Calculated properties

Task: estimate the LAK on r2SCAN geometries result for a Zn atom (neighbours O at 1.92, 1.97 and 2.01 Å; nearest metal In at 2.77 Å; 5.1 Å from the defect) at an O vacancy (charge +1; the missing O was bonded to 2 In, 1 Ga and 1 Zn; nearest metals Ga at 1.9 Å, Zn at 2.4 Å, In at 2.7 Å, In at 2.8 Å and Zn at 3.4 Å) in low-density amorphous InGaZnO4 (4.75 g/cm³) (remark: not checked against measurements; a learned potential made the glass; the isotropic part lacks core polarization; this form is never the stable one in HSE06).
Answer: isotropic ⁶⁷Zn hyperfine coupling constant 243 MHz, ⁶⁷Zn hyperfine principal value (smallest in magnitude) 231 MHz, principal value of A(⁶⁷Zn) with the second-largest magnitude 235 MHz and ⁶⁷Zn hyperfine principal value (largest in magnitude) 265 MHz

Q: What does LAK on r2SCAN geometries give for a Zn atom (neighbours O at 1.91, 1.98, 2.00 and 2.04 Å; nearest metal Zn at 2.73 Å; 3.41 Å from the defect) at interstitial H (charge 0; as H on metal; nearest metals Zn at 1.7 Å, Ga at 1.9 Å, Ga at 2.7 Å, Zn at 2.9 Å and Ga at 2.9 Å) in amorphous GaZnO_x (Ga/Zn = 1/2) (remark: a learned potential made the glass; the structure isn't a minimum in HSE06; the isotropic part lacks core polarization; this form is never the stable one in HSE06)?
A: The isotropic ⁶⁷Zn hyperfine coupling constant is -7.8 MHz, the ⁶⁷Zn hyperfine principal value (smallest in magnitude) is -6.6 MHz, the principal value of A(⁶⁷Zn) with the second-largest magnitude is -8.0 MHz and the ⁶⁷Zn hyperfine principal value (largest in magnitude) is -8.8 MHz.

Task: estimate the r2SCAN meta-GGA result for a Zn atom (neighbours O at 1.89, 1.99 and 2.06 Å; nearest metal Zn at 2.82 Å; 2.08 Å from the defect) with the most spin in its sphere at an O vacancy (charge +1; the missing O was bonded to 1 In, 1 Ga and 2 Zn; nearest metals Zn at 2.1 Å, Zn at 2.1 Å, In at 2.5 Å, Ga at 2.9 Å and Ga at 3.2 Å) in a-InGaZnO (In:Ga:Zn = 3:1:2) (remark: not checked against measurements; a learned potential made the glass; it may ionize in a larger cell; the isotropic part lacks core polarization; this form is never the stable one in HSE06).
Answer: isotropic ⁶⁷Zn hyperfine coupling constant 285 MHz, ⁶⁷Zn hyperfine principal value (smallest in magnitude) 277 MHz, principal value of A(⁶⁷Zn) with the second-largest magnitude 279 MHz and ⁶⁷Zn hyperfine principal value (largest in magnitude) 300 MHz

Task: estimate the LAK on r2SCAN geometries result for a Zn atom (neighbours O at 1.86, 1.98, 2.03 and 2.08 Å; nearest metal Ga at 2.67 Å; 4.87 Å from the defect) at an O vacancy holding one H (charge 0; as H on metal; the missing O was bonded to 3 Ga; nearest metals Ga at 1.6 Å, Ga at 1.8 Å, Ga at 2.0 Å, Ga at 3.5 Å and Ga at 3.5 Å) in amorphous GaZnO_x (Ga/Zn = 5/1) (remark: not checked against measurements; a learned potential made the glass; the structure isn't a minimum in HSE06; the isotropic part lacks core polarization; this form is never the stable one in HSE06).
Answer: isotropic ⁶⁷Zn hyperfine coupling constant 13.4 MHz, ⁶⁷Zn hyperfine principal value (smallest in magnitude) 12.5 MHz, principal value of A(⁶⁷Zn) with the second-largest magnitude 12.9 MHz and ⁶⁷Zn hyperfine principal value (largest in magnitude) 14.7 MHz

Task: estimate the r2SCAN meta-GGA result for a Zn atom (neighbours O at 1.98, 2.00, 2.01 and 2.18 Å; nearest metal Zn at 2.71 Å; 3.96 Å from the defect) at interstitial H (charge 0; as H on metal; nearest metals Zn at 1.7 Å, Zn at 1.7 Å, Ga at 2.9 Å, Zn at 3.0 Å and Zn at 3.1 Å) in amorphous GaZnO_x (Ga/Zn = 1/5) (remark: a learned potential made the glass; the structure isn't a minimum in HSE06; the isotropic part lacks core polarization; this form is never the stable one in HSE06).
Answer: isotropic ⁶⁷Zn hyperfine coupling constant -6.9 MHz, ⁶⁷Zn hyperfine principal value (smallest in magnitude) -5.8 MHz, principal value of A(⁶⁷Zn) with the second-largest magnitude -7.2 MHz and ⁶⁷Zn hyperfine principal value (largest in magnitude) -7.8 MHz

Q: What does HSE06 on r2SCAN geometries give for a Zn atom (neighbours O at 1.91, 1.97, 2.03, 2.09 and 2.47 Å; nearest metal In at 2.91 Å; 4.85 Å from the defect) at an O vacancy (charge +1; the missing O was bonded to 2 In and 1 Ga; nearest metals In at 1.7 Å, Ga at 1.8 Å, In at 2.5 Å, Ga at 2.9 Å and Zn at 3.0 Å) in a-InGaZnO (In:Ga:Zn = 2:3:1) (remark: not checked against measurements; a learned potential made the glass; the isotropic part lacks core polarization; this form is never the stable one in HSE06)?
A: The isotropic ⁶⁷Zn hyperfine coupling constant is 13.4 MHz, the ⁶⁷Zn hyperfine principal value (smallest in magnitude) is 12.5 MHz, the principal value of A(⁶⁷Zn) with the second-largest magnitude is 12.7 MHz and the ⁶⁷Zn hyperfine principal value (largest in magnitude) is 14.8 MHz.

Q: What does LAK on r2SCAN geometries give for a Zn atom (neighbours O at 1.97, 2.03, 2.09 and 2.10 Å; H at 1.70 Å; nearest metal Zn at 2.95 Å; 1.7 Å from the defect) at interstitial H (charge 0; as H on metal; nearest metals Zn at 1.7 Å, In at 2.3 Å, Zn at 2.5 Å, Ga at 2.6 Å and Ga at 3.2 Å) in a-InGaZnO (In:Ga:Zn = 1:3:6) (remark: a learned potential made the glass; the structure isn't a minimum in HSE06; the isotropic part lacks core polarization; this form is never the stable one in HSE06)?
A: The isotropic ⁶⁷Zn hyperfine coupling constant is -56.6 MHz, the ⁶⁷Zn hyperfine principal value (smallest in magnitude) is -40.6 MHz, the principal value of A(⁶⁷Zn) with the second-largest magnitude is -56.0 MHz and the ⁶⁷Zn hyperfine principal value (largest in magnitude) is -73.2 MHz.

Q: What does r2SCAN meta-GGA give for a Zn atom (neighbours O at 1.88, 1.93 and 1.95 Å; H at 1.74 Å; nearest metal Zn at 2.92 Å; 1.74 Å from the defect) at interstitial H (charge 0; as H on metal; nearest metals Zn at 1.7 Å, Zn at 1.7 Å, Zn at 2.4 Å, Zn at 2.5 Å and Zn at 2.9 Å) in amorphous InZnO_x (In/Zn = 1/5) (remark: a learned potential made the glass; the structure isn't a minimum in HSE06; the isotropic part lacks core polarization; this form is never the stable one in HSE06)?
A: The isotropic ⁶⁷Zn hyperfine coupling constant is -36.1 MHz, the ⁶⁷Zn hyperfine principal value (smallest in magnitude) is -20.1 MHz, the principal value of A(⁶⁷Zn) with the second-largest magnitude is -40.7 MHz and the ⁶⁷Zn hyperfine principal value (largest in magnitude) is -47.6 MHz.